First-principles data

TiN(100) (clean surface), reaction [C2H5O]* + HfCl4 → Cl* + [C2H5O]HfCl3 at a full inhibitor layer of ethanol (bound by EtOH → C2H5O* + ½ H2; 6.7 per nm²), less one molecule per cell,, 1.78 nm² surface unit cell, gas-phase pressure of 10 Pa by transition-state theory on rev-vdW-DF2//r2SCAN+rVV10 (remark: not checked against measurements; from a constrained structure, not a true saddle; in the adsorbed product the ligand only bridges to the surface; the constraint may raise the top; the products lie above the transition state; with estimated vibrations) -> log10 of the reverse rate constant in s⁻¹ (250 °C) 2.3
ZB indium phosphide, Na_i defect by r2SCAN+rVV10 with HSE06 band edges + a hydrogenic model with r2SCAN's band mass (remark: a lower state may be missing) -> transition level above valence band (+1/0) 1.41 eV, transition level below conduction band (+1/0) 0.01 eV
VSi2 [P6222], randomly placed V vacancies, 12.2 per 100 lattice sites, or 37% of the V sites, atoms at rest, averaged over directions by PBEsol + Kubo-Greenwood (remark: not checked against measurements; the host has few or slow carriers, so it may be off severalfold) -> residual resistivity 202 μΩ cm, residual resistivity per defect concentration 17 μΩ cm per % of sites
gaseous GeHF, name: fluorogermylene by B2GP-PLYP-D3(BJ)//ωB97X-D3(BJ) (remark: not checked against measurements) -> adiabatic ionization energy 9.69 eV, vertical electron affinity 0.79 eV, adiabatic electron affinity 0.90 eV, anion vertical detachment energy 0.97 eV
CuBe [Pm-3m] by r2SCAN + Boltzmann transport (remark: this method missed its lab check) -> phonon-limited resistivity at 295 K 3.84 μΩ cm, phonon-limited resistivity at 373 K 5.17 μΩ cm, phonon-limited resistivity at 673 K 10.1 μΩ cm
low-density a-InGaZnO4 model with ρ = 5.53 g·cm⁻³, O atom (bonded to 2 In and 1 Ga; 2.85 Å from the defect) at an O vacancy holding one H (charge +1; as H on metal; the missing O was bonded to 2 In and 1 Ga; nearest metals In at 2.0 Å, In at 2.2 Å, Ga at 2.9 Å, Ga at 3.1 Å and Zn at 3.2 Å) by HSE06 on r2SCAN geometries (remark: such values missed their lab check; a learned potential made the glass) -> quadrupole coupling C_Q of ¹⁷O 4.91 MHz
an O vacancy with added S near the interface of amorphous SiO2 on amorphous InGaZnO4, 0.8 Å into the amorphous InGaZnO4 from interface 1 by r2SCAN (remark: one site in one model; not checked against measurements) -> binding energy (positive if bound) relative to a free S atom (charge +1 before and after) 3.93 eV, binding energy (positive if bound) relative to a free S atom (charge 0 before and after) 5.15 eV
amorphous gallium zinc oxide (5:1 Ga:Zn) with one O replaced by N, O site, d(O–Ga) = 1.90, 1.92 Å and d(O–Zn) = 2.01, 2.12 Å in the pristine structure by HSE06 (relaxed in HSE06) (remark: a learned potential made the glass; not checked against measurements, and a related check on crystals missed; the RPA puts such levels lower in energy; one site in one model) -> transition level below conduction band (+1/-1) 1.57 eV
3C-silicon carbide [F-43m, no. 216], B_Si defect, ground-state configuration in each charge state by r2SCAN (remark: not checked against measurements) -> isotropic principal value of the elastic dipole (positive if it expands the crystal) (charge -1, Fermi level at the valence band top) -8.7 eV
Si(100) (2×1) reconstructed surface with every dimer atom capped by one H, (1-ethyl-1,4-cyclohexadiene)(ethylbenzene)ruthenium adsorbed, 1.18 nm² periodic slab model by optB88-vdW//r2SCAN+rVV10 (remark: not checked against measurements) -> molecular adsorption energy (negative if bound) -0.86 eV
the aqueous equilibrium [Cu(H2O)6]²⁺ + C3H10N2 ⇌ [Cu(C3H10N2)(H2O)3]²⁺ + 3 H2O, ligand, in any protonation state: 1,3-diaminopropane by PBE0-D3(BJ)/SMD//B3LYP-D4 with no outer waters (remark: the same calculation in ωB97M-V/SMD missed its lab check; the method's mean absolute error on like measurements is 8.8 log units; a structure keeps a stray imaginary mode) -> log10 of the binding constant at 25 °C 20.3
Ru(0001) (clean surface), C atom (bonded to 3 C and Pt) of intact adsorbed Pt(MeCp)Me3, at a coverage of 0.99/nm² by r2SCAN ΔSCF on r2SCAN+rVV10 geometries (remark: not checked against measurements; partly dissociated, with a bond stretched by over 18%; at best metastable, as a reacted form is lower) -> core-level C 1s binding-energy shift (relative to C bonded to 3 C and Pt in gaseous Pt(MeCp)Me3, after adding the adsorbate-free surface's work function) -1.03 eV, initial-state part of the C 1s shift (relative to C bonded to 3 C and Pt in gaseous Pt(MeCp)Me3, after adding the adsorbate-free surface's work function) 1.43 eV, final-state (screening) part of the C 1s shift (relative to C bonded to 3 C and Pt in gaseous Pt(MeCp)Me3, after adding the adsorbate-free surface's work function) -2.46 eV
Bi2Nb3S6 [P6_3/mcm, no. 193], r2SCAN lattice parameters and atomic positions by r2SCAN + Boltzmann transport with a constant mean free path (remark: not checked against measurements) -> transverse orbital magnetoresistance Δρ/ρ (averaged over three axes, with field times mean free path at 100 T nm) 0.99 %, transverse orbital magnetoresistance Δρ/ρ (averaged over three axes, with field times mean free path at 1000 T nm) 25 %, longitudinal orbital magnetoresistance Δρ/ρ (averaged over three axes, with field times mean free path at 100 T nm) 0.14 %, longitudinal orbital magnetoresistance Δρ/ρ (averaged over three axes, with field times mean free path at 1000 T nm) 2.2 %
a free-standing (001) film of 2 cation layers cut from polar orthorhombic (Pca21) Hf0.5Zr0.5O2, polar axis c, Hf and Zr in alternate planes, with 1 × (F⁻ added on the positive face and O replaced by F on the negative face) per 26 Å² cell by LDA on r2SCAN+rVV10 geometries (remark: not checked against measurements) -> energy of the crystal that it was cut from relative to the bulk monoclinic (P21/c) phase 43.9 meV per cation
amorphous In-Ga-Zn oxide (In:Ga:Zn = 1:3:6), O atom (bonded to 1 In and 2 Zn; 3.36 Å from the defect) at an O vacancy holding one H (charge -1; as H on metal; the missing O was bonded to 2 In, 1 Ga and 1 Zn; nearest metals In at 2.0 Å, Zn at 2.0 Å, Ga at 2.5 Å, In at 2.6 Å and Zn at 3.1 Å) by r2SCAN (remark: not checked against measurements; a learned potential made the glass; the structure isn't a minimum in HSE06; metals trap two of the electrons, and in HSE06 such forms are almost never as stable as charge +1; includes a lasting rearrangement of the glass; without the cell's charged background, about 0.2 eV higher per unit of positive charge; with the core hole its sign may differ) -> initial-state O 1s binding-energy shift (relative to its element's mean in the defect-free film) -0.52 eV, initial-state O 1s binding-energy shift (relative to the same atom without the defect) -0.08 eV
amorphous oxide of Ga and Zn in the atomic ratio 1:2, Zn atom (bonded to 4 O at 1.93 to 2.05 Å), no defects, quench #1 by HSE06 on r2SCAN geometries (remark: such values missed their lab check; a learned potential made the glass) -> quadrupole coupling C_Q of ⁶⁷Zn 20.8 MHz